Calculated properties

V$_{2}$OF$_{4}$ (P$\bar{1}$), O$_{\mathrm{i}}^{×}$, cell size N$_{atoms}$ = 28 by r2SCAN meta-GGA → total magnetic moment per cell 14 μB, maximum site-projected spin moment 1.688 μB